{"formula": "paratellurite (tellurium dioxide)", "case": "Pd incorporated on the Te sublattice, substitution level 1/8", "xc": "r2SCAN+rVV10", "remark": "doubtful: it includes the strain energy of another functional's geometry", "ΔE_sub [eV]": 3.46}
{"formula": "VCu5Al2", "sg": "Pmmm", "case": "neutral Cu vacancy (next to 4 Al, 2 Cu and 2 V), 32-atom cell", "xc": "DFT-r2SCAN", "average outward breathing displacement of the defect's nearest neighbours [Å]": -0.104, "largest displacement magnitude among host-lattice atoms [Å]": 0.143}
{"formula": "ReSeTe", "sg": "P-1", "case": "sheet, 2 layers", "xc": "r2SCAN+D3(BJ)", "conduction-band effective mass [m_0]": 1.58}
{"formula": "CuRh2Sr3", "sg": "R-3c", "case": "neutral Rh self-interstitial, 24-atom supercell, elemental reference states", "xc": "GAM", "remark": "doubtful: it includes the strain energy of another functional's geometry", "formation enthalpy [eV]": 0.66}
{"formula": "(100) IrRb4O4 surface", "sg": "I4/m", "case": "12.2 Å thin film", "xc": "DFT-HSE06", "remark": "not the ground state", "calculated band gap [eV]": 1.10}
{"formula": "Cu4Rh3", "sg": "I4/mmm", "case": "Ag incorporated on the Rh sublattice (next to 8 Cu and 4 Rh), doped with 16.7% silver", "xc": "SG4", "electronic density of states near the Fermi level (within about 0.4 eV) [states/eV per atom]": 0.794}
{"formula": "K4BeP2", "sg": "R-3m", "case": "(11-20) surface, 13.8 Å film", "xc": "DFT-PBEsol", "CBM depth below vacuum [eV]": 2.16}
{"formula": "SnPb7Se8", "sg": "P-1", "xc": "DFT-HSE06", "cell parameter a [Å]": 4.350, "unit-cell edge length b [Å]": 9.729, "unit cell dimension c [Å]": 11.51}
{"formula": "GaNiPdSc", "sg": "F-43m", "case": "neutral Ni antisite on the Pd site, 32-atom supercell, elemental reference states", "xc": "DFT-HSE06", "remark": "doubtful: it includes the strain energy of another functional's geometry", "formation enthalpy [eV]": 0.74}
{"formula": "(100) Pt3V surface", "sg": "P2_1/m", "case": "9.4 Å thin film", "xc": "MGGAC", "electronic density of states near the Fermi level (within about 0.2 eV) [states/eV per atom]": 0.819}
{"formula": "MnSrBa2O6", "sg": "Fm-3m", "xc": "DFT-HSE06", "highest spin magnetic moment among all atomic sites [Bohr magnetons]": 2.914}
{"formula": "NbW4", "sg": "C2/m", "case": "(110) surface, 12.7 Å film", "xc": "optB88-vdW", "calculated band gap [eV]": 0.00}